According to HSE06 + transition-state theory with r2SCAN prefactors, H_i in a melt-quenched a-InGaZnO₄ model, dT/dt = -270 K/ps during the quench (168-atom model no. 7) (remark: a learned potential made the glass; the activation energy is too high, to judge by measurements) has an activation energy of the defect's diffusivity (charge +1, 100 to 400 °C) of 1.28 eV and a log10 of the diffusivity's Arrhenius prefactor in cm²/s (charge +1, 100 to 400 °C) of -0.8.